Computed values

| compound | symmetry | case | theory | remark | result |
|---|---|---|---|---|---|
| La2NiCu | Fm-3m | - | PBEsol | - | DOS near EF (about ±0.2 eV) 0.993 states/eV per atom; mean Fermi velocity ⟨vF⟩ 3.688 10⁵ m/s; ΔE relative to P21/m 78.07 meV/atom |
| monoclinic AlGaMgS3Se | Cc, no. 9 | - | MACE-MPA-0 (machine-learned potential) | - | formation enthalpy -1.0 eV atom⁻¹ |
| rutile NiF2 | P42/mnm | - | PBEsol+U | not the ground state | magnetization M 0.7 Bohr magnetons per atom |
| Ti2WCr2Mo | C2/m | - | r2SCAN | - | average nearest-neighbor distance at the 16-coordinate Ti site 2.990 Å |
| orthorhombic C3S2 | Cmce, no. 64 | - | LDA | - | conduction-band effective mass 1.37 m_0 |
| rhombohedral CdMgSeTe | R3m, no. 160 | +2% isotropic strain within the (10-10) plane | r2SCAN | - | E_strained − E_unstrained 4.783 meV/atom; mean in-plane stress σ∥ (positive = tensile) 1.304 GPa |
| zinc blende CoN | - | -1% isotropic strain within the (110) plane | PBEsol+DMFT | - | highest long-lived on-site d-electron moment in the paramagnetic (PM) phase 0.283 μ_B; largest instantaneous d-electron local moment 1.642 μ_B; m*/m_band 1.466 |
| hexagonal CuPdSr4Zn2 | P-62m, no. 189 | - | PBEsol | - | formation enthalpy -0.3 eV atom⁻¹ |
| V6AlGa | P-4m2 | -1% biaxial strain in the (001) plane | PET-OMat-S (machine-learned potential) | doubtful: this method may have relaxed the cell to another structure than the given one | E_strained − E_unstrained 2.433 meV/atom; mean in-plane stress σ∥ (positive = tensile) -2.943 GPa |
| cubic Si | Ia-3, no. 206 | -3% uniaxial deformation along [110] | PBEsol | - | E_strained − E_unstrained 8.127 meV/atom; uniaxial stress (+ tensile, − compressive) -4.545 GPa |
| triclinic C2H4FNS | P-1, no. 2 | pressure: 3 GPa | r2SCAN+D3(BJ) | doubtful: this method may have relaxed the cell to another structure than the given one | average volume per atom 9 Å3/atom |
| trigonal PtS3Se3Sn2 | P3m1, no. 156 | - | optPBE-vdW | - | calculated min. direct gap 0.994 eV |